Simulation summary

| Compound | Space group | Case | Method | Position of the highest occupied 4f level (r2SCAN+U) [eV] | Bottom of the unoccupied 4f states (r2SCAN+U) [eV] |
|---|---|---|---|---|---|
| CeMn3Cr4O12 | Im-3 | U: 5, valence: 3 | r²SCAN+U, with Ce³⁺ and U = 5 eV | -1.3 | 4.6 |